Simulation summary

initially clean Mo(110) with 4.8 Br atoms added per nm², recoil ejection of Br from the surface, kick along the outward normal to the Br atom, which has 3 Br-Mo bonds to the surface and is outermost, 0.84 nm² cell at 0 K, one trajectory after a recoil of 4.395 eV; r2SCAN molecular dynamics (remark: the fragment may still share charge with the slab where its flight was stopped); E_⊥(Br) at t = 16.59 fs 3.77 eV; E_⊥(Br) at t = 35.61 fs 2.79 eV; E_⊥(Br) at t = 53.97 fs 2.09 eV; E_⊥(Br) at t = 79.98 fs 1.44 eV; E_⊥(Br) at t = 111.11 fs 1.04 eV; E_⊥(Br) at t = 140.53 fs 0.85 eV